r²SCAN run on interstitial Rh in amorphous Ta2O5, q = 0, average of the lowest-energy sites of the cells (remark: this method missed its lab check; a learned potential made the glass) finished: nearest-neighbour distance from Rh = 2.11 angstrom